DFT results

| Formula | Symmetry | Functional | Remark | Highest phonon wavenumber at q = 0 (without LO–TO splitting) [cm-1] |
|---|---|---|---|---|
| trigonal TiNiTeO6 | P-31c | r2SCAN+U | without LO-TO splitting | 725 |
| CaMn3(CO3)4 | R32 | r2SCAN+U | has imaginary modes; without LO-TO splitting | 1472 |
| Li2Ca2Si2O7 | P6122 | r²SCAN | without LO-TO splitting | 994 |
| cubic AuSrBaAs | F-43m | r2SCAN+rVV10 | without LO-TO splitting | 115 |
| tetragonal AlInZnS4 | I-4 | r²SCAN | without LO-TO splitting | 458 |
| mullite-type Al5O9B | - | r²SCAN | without LO-TO splitting | 1410 |
| rhombohedral ZrMnF6 | R-3 | r2SCAN+U | without LO-TO splitting | 630 |
| monoclinic VSrSi2O6 | C2/c | r2SCAN+U | without LO-TO splitting | 1046 |
| Tl3Ca2USe6 | C2/m | r2SCAN+rVV10 | without LO-TO splitting | 204 |
| monoclinic CrB2O4 | C2/c | r2SCAN+U | without LO-TO splitting | 1141 |
| orthorhombic Nb2Tl5S4Cl9 | Immm | r2SCAN+rVV10 | has imaginary modes; without LO-TO splitting | 595 |
| monoclinic Sn3Zn2O8 | C2/m | r²SCAN | without LO-TO splitting | 677 |
| MnSb2N4H8S4 | C2/c | r2SCAN+rVV10 | without LO-TO splitting | 3421 |
| Ga2Ti2O7 | P21/c | r²SCAN | without LO-TO splitting | 1011 |
| hexagonal Bi3CuLa5 | P63/mcm | r2SCAN+rVV10 | without LO-TO splitting | 126 |
| orthorhombic MoInK2F6 | Pmmn | r2SCAN+U+rVV10 | has imaginary modes; without LO-TO splitting | 534 |